Calculated properties

- Lu1 Pd3 (Pm3̄m), r2SCAN structure: PBEsol + Boltzmann transport with a constant mean free path (remark: the same calculation in r2SCAN missed its lab check) Hall carrier concentration n_H at 295 K (from the magnitude of the mean R_H) 2.11 ×10²² cm⁻³, μ_H(295 K) per nm of mean free path 2.40 cm²/(V s)